Simulation summary

Within SevenNet-0 (machine-learned potential), Pb<sub>2</sub>AsVO<sub>6</sub> [Amm2, no. 38] (remark: doubtful: it relaxed to a cell whose proportions differ from the given one's by over 8%) is found to have a min. optical phonon freq. at Γ (imag. as negative) of -110.1 1/cm.
FeP<sub>2</sub> [Pnnm, no. 58] (on the lattice of FeAs2) was studied in PET-OMat-S (machine-learned potential), where its min. optical phonon freq. at Γ (imag. as negative) equals -110.3 1/cm.
Within PBE, D022 TiAl3 [I4/mmm] (-1.6% uniaxial strain along [110]) is found to have a min. optical phonon freq. at Γ (imag. as negative) of 196.9 1/cm.
Within EAM (force field), PtPdNi2 [I-4m2] is found to have a min. optical phonon freq. at Γ (imag. as negative) of 140.4 1/cm.
HfSSe [P3m1, no. 156] was studied in rev-vdW-DF2, where its min. optical phonon freq. at Γ (imag. as negative) equals 99.36 1/cm.
ScCuTe2 [P3m1] was studied in PET-OMat-S+D3(BJ) (machine-learned potential), where its min. optical phonon freq. at Γ (imag. as negative) equals 70.03 1/cm.
CsLiTaNbO<sub>6</sub> [R3m, no. 160] was studied in PBEsol, where its min. optical phonon freq. at Γ (imag. as negative) equals 115.3 1/cm.
Within MACE-MPA-0 (machine-learned potential), Ni4TiZrSi4 [Cmmm] is found to have a min. optical phonon freq. at Γ (imag. as negative) of 108.1 1/cm.
Within SevenNet-l3i5 (machine-learned potential), MgCdScGa<sub>3</sub>O<sub>8</sub> [R3m, no. 160] is found to have a min. optical phonon freq. at Γ (imag. as negative) of 111.4 1/cm.
A 2D form of BN (+2.4% uniaxial strain along a shortest lattice vector, other dimensions held) was studied in PET-MAD-S 1.6 (machine-learned potential), where its min. optical phonon freq. at Γ (imag. as negative) equals 705.2 1/cm.
Within PBE, NiAg3 [I4/mmm] is found to have a min. optical phonon freq. at Γ (imag. as negative) of 108.4 1/cm.
ordered Hf<sub>0.5</sub>Ti<sub>0.5</sub>O<sub>2</sub> [Pc, no. 7] was studied in PBEsol, where its min. optical phonon freq. at Γ (imag. as negative) equals 126.6 1/cm.
ordered In<sub>0.5</sub>Ga<sub>0.5</sub>N [P-4m2, no. 115] was studied in PBE+D4, where its min. optical phonon freq. at Γ (imag. as negative) equals 144.0 1/cm.
A 2D form of WS<sub>2</sub> was studied in revPBE, where its min. optical phonon freq. at Γ (imag. as negative) equals 284.2 1/cm.
Within PET-OMat-S (machine-learned potential), Mg4Sn3SiN8 [P3m1] is found to have a min. optical phonon freq. at Γ (imag. as negative) of 84.60 1/cm.
W<sub>6</sub>PtCo [Pm-3, no. 200] was studied in PET-OMat-S (machine-learned potential), where its min. optical phonon freq. at Γ (imag. as negative) equals 75.90 1/cm.
Within MACE-MPA-0 (machine-learned potential), CaSrNb2O6 [Pmm2] is found to have a min. optical phonon freq. at Γ (imag. as negative) of 58.23 1/cm.
akimotoite (MgSiO<sub>3</sub>) (-1% uniaxial strain along [0001]) was studied in PBEsol, where its min. optical phonon freq. at Γ (imag. as negative) equals 285.9 1/cm.
Within PBEsol, HfRe<sub>2</sub> [P6<sub>3</sub>/mmc, no. 194] is found to have a min. optical phonon freq. at Γ (imag. as negative) of 73.25 1/cm.
C15 ZrZn<sub>2</sub> [Fd-3m, no. 227] was studied in PBEsol, where its min. optical phonon freq. at Γ (imag. as negative) equals 104.0 1/cm.
Within CHGNet 0.3.0 (machine-learned potential), hexagonal MoP (+3.38% shear strain between [1-100] and [11-20]) is found to have a min. optical phonon freq. at Γ (imag. as negative) of 258.4 1/cm.
Within PET-OMat-S (machine-learned potential), LiBeAs [P4/nmm, no. 129] is found to have a min. optical phonon freq. at Γ (imag. as negative) of 122.3 1/cm.
Ca6SnGeO2 [P4/mmm] was studied in SevenNet-l3i5 (machine-learned potential), where its min. optical phonon freq. at Γ (imag. as negative) equals 54.75 1/cm.
Within PET-OMat-S (machine-learned potential), PdAg<sub>3</sub> [I4/mmm, no. 139] (+3% uniaxial strain along [001], other dimensions held) is found to have a min. optical phonon freq. at Γ (imag. as negative) of 102.6 1/cm.